Formula, Space group, System, Functional, Remark, Result
Na2Zn(OH)4, P21/c, -, r²SCAN, -, specific heat capacity at constant volume cV (T = 298 K) 0.984 J g⁻¹ K⁻¹
Sr3SeS2, "P-3m1, #164", 600 K, r²SCAN+rVV10, -, wavenumber below which vibrational modes carry 50% of the heat current 67 1/cm; wavenumber below which vibrational modes carry 90% of the heat current 122 1/cm
2H-gallium monoarsenide, -, -, HSE06 with spin–orbit coupling, -, electrical conductivity per relaxation time σ/τ of the undoped material at 600 K 1.6e-05 ×10¹⁸ per Ω m s; electrical conductivity per relaxation time σ/τ of the undoped material at 900 K 0.0019 ×10¹⁸ per Ω m s
PrPdP, P63/mmc, -, HSE, -, thermoelectric power of the undoped crystal at 300 K -8 uV/K; thermoelectric power of the undoped crystal at 600 K -15 uV/K; thermoelectric power of the undoped crystal at 900 K -19 uV/K
MnPF, P-1, -, r²SCAN, -, phonon band center 231 1/cm; Debye temp. (from avg. phonon frequency) 442 K; largest gap in the phonon spectrum 33 1/cm; zero-point energy correction 42.9 meV atom⁻¹; specific heat capacity at constant volume cV (T = 298 K) 0.635 J g⁻¹ K⁻¹
CsAlSiO4, "Pna2_1, #33", -, r²SCAN, -, wavenumber of the most intense infrared band 961 1/cm; highest infrared intensity among the vibrational modes 982 km/mol; total infrared absorption intensity 4442 km/mol; maximum polar LO phonon wavenumber 1162 1/cm
Li2Sn(OH)6·2H2O, "P2_1/c, #14", -, r²SCAN+rVV10, -, frequency of the highest phonon mode 3546 1/cm; frequency of the highest longitudinal optical (LO) mode at the Γ point 3546 1/cm; phonon band center 1011 1/cm; Debye temp. (from avg. phonon frequency) 1939 K; largest gap in the phonon spectrum 1330 1/cm; zero-point energy correction 188.0 meV atom⁻¹
CuAsO3, "R-3, #148", -, r²SCAN, has imaginary modes; without LO-TO splitting, highest-frequency Γ mode without LO–TO splitting 665 1/cm
wurtzite cadmium(II) selenide, -, -, r²SCAN+rVV10, -, Ps 48.9 μC/cm2; upper-bound estimate of the polarization reversal barrier Eb 87.4 meV atom⁻¹; upper bound on the polar well depth 87.4 meV atom⁻¹; upper bound on the ideal switching field 25.0 MV/cm; energy of the nonpolar reference structure relative to the polar phase 87.4 meV atom⁻¹
CsCa(CO3)F, P-62m, -, r²SCAN, -, maximum longitudinal piezoelectric coefficient e33* 0.01 C/m²; largest longitudinal piezoelectric charge coefficient 0.1 pC/N; highest shear-mode piezoelectric charge coefficient 0.3 pC/N; absolute value of the hydrostatic piezoelectric charge coefficient 0.0 pC/N; maximum longitudinal piezoelectric voltage coefficient 2.1 mV m/N; highest electromechanical coupling constant K² (thickness mode) 0.0 %
beta-gallium sesquiselenide, "Cc, #9", -, r²SCAN with spin–orbit coupling, -, ni(900 K) 2.6e+15 cm^-3
lithium plutonium oxide (Li8PuO6), "R-3, #148", 300 K, r²SCAN, -, κph ∥ a 3.5 W/(m K); lattice thermal conductivity along the b axis 3.5 W/(m K); κ_lat (c axis) 3.5 W/(m K)
LiGe, I41/a, holes, r²SCAN with spin–orbit coupling, "The undoped crystal's own electrons and holes change the coefficient by 10 μV/K or more up to 10²⁰ per cm³ at 300 K, up to 10²⁰ at 600 K and up to 10²⁰ at 900 K, and the second set's often at heavier doping and lower temperature too. Those values, of which some even have their sign reversed, hang on the overlap, and on giving electrons and holes the same relaxation time. r2SCAN can close a real gap. HSE06 gives these bands no gap", Seebeck coefficient at 900 K and a carrier concentration of 1e+18 cm⁻³ 3 uV/K; Seebeck coefficient at 900 K and a carrier concentration of 1e+19 cm⁻³ 4 uV/K; Seebeck coefficient at 900 K and a carrier concentration of 1e+20 cm⁻³ 19 uV/K; Seebeck coefficient at 900 K and a carrier concentration of 1e+21 cm⁻³ 68 uV/K
Cu2HgSnTe2Se2, "C2, #5", -, HSE06 with spin–orbit coupling, -, ni(300 K) 9.6e+15 cm^-3; ni(600 K) 5e+17 cm^-3; ni(900 K) 3.1e+18 cm^-3
barium indium oxide (BaIn2O4), "Pnma, #62", 600 K, r²SCAN, -, κph ∥ a 2.7 W/(m K); lattice thermal conductivity along the b axis 4.5 W/(m K); κ_lat (c axis) 2.2 W/(m K)
Zn4SeS3, "P-43m, #215", holes, PBEsol on HSE06 bands with spin–orbit coupling, -, DOS effective mass including valley degeneracy at 300 K 1.2 mₑ; effective DOS N_eff (T = 300 K) 3.4 ×10¹⁹ per cm³; modeled Seebeck coefficient at a carrier concentration of 1 × 10¹⁸ cm⁻³ and 300 K 480 uV/K; modeled maximum power factor at 300 K 8.9 μW/(cm K²); ion-clamped dielectric constant 5.40; static relative permittivity 8.6
barium scandium oxide (Ba2Sc2O5), "Ima2, #46", 300 K, r²SCAN, -, wavenumber below which vibrational modes carry 50% of the heat current 45 1/cm; wavenumber below which vibrational modes carry 90% of the heat current 288 1/cm
ilmenite zinc tin trioxide, -, CB electrons, r²SCAN with spin–orbit coupling, -, Seebeck coefficient at 300 K and a carrier concentration of 1e+18 cm⁻³ -304 uV/K; Seebeck coefficient at 300 K and a carrier concentration of 1e+19 cm⁻³ -128 uV/K; Seebeck coefficient at 300 K and a carrier concentration of 1e+20 cm⁻³ -34 uV/K
V4OF11, "P1, #1", -, r²SCAN+U and HSE06, -, maximum polar LO phonon wavenumber 849 1/cm
La2Mn2O3Se2, "I4/mmm, #139", 300 K, r²SCAN, -, phonon frequency below which 50% of the heat is carried for a grain size of 100 nm 102 1/cm; phonon frequency below which 90% of the heat is carried for a grain size of 100 nm 361 1/cm
neptunium(III) bromide, "P6_3/m, #176", -, r²SCAN+rVV10, -, square root of the per-axis mean-square displacement (MSD) of Np at 0 K 0.034 Å; square root of the per-axis mean-square displacement (MSD) of Br at 0 K 0.046 Å
thallium neodymium sulfide (TlNdS2), "R-3m, #166", -, r²SCAN+rVV10, -, square root of the per-axis mean-square displacement (MSD) of Tl at 0 K 0.045 Å; square root of the per-axis mean-square displacement (MSD) of Nd at 0 K 0.037 Å; square root of the per-axis mean-square displacement (MSD) of S at 0 K 0.054 Å
half-Heusler TiIrAs, F-43m, -, r²SCAN, -, distance to the convex hull 0.0 meV atom⁻¹; energy of cohesion 5.86 eV per atom; density 10.18 g cm⁻³; ΔHf (incl. SOC) -0.956 eV per atom
rubidium sodium cobalt oxide (RbNa7Co2O6), "C2/m, #12", -, HSE, -, ion-clamped dielectric constant 2.96; refractive index n 1.72; birefringence magnitude 0.050; sub-gap reflectivity R 0.070; electronic dipole polarizability 23.4 Å³ per formula unit